1. antipolar orthorhombic (Pbca) HfO2 with Se on 6.25% of the anion sites, Hf32O60Se4 supercell, zero stress: GGA-PBEsol (remark: not checked against measurements) shortest edge of the pseudocubic cell 5.067 Å, middle edge of the pseudocubic cell 5.117 Å, longest edge of the pseudocubic cell 5.313 Å
2. Hf0.5Zr0.5O2 in the antipolar orthorhombic phase, space group Pbca (No. 61), epitaxial constraint: polar phase (111), biaxial strain -3%, orientation of lowest energy for this phase, 1 SQS, Hf16Zr16O64: r2SCAN+rVV10 (remark: not checked against measurements) shortest edge of the pseudocubic cell 4.966 Å, middle edge of the pseudocubic cell 5.012 Å, longest edge of the pseudocubic cell 5.180 Å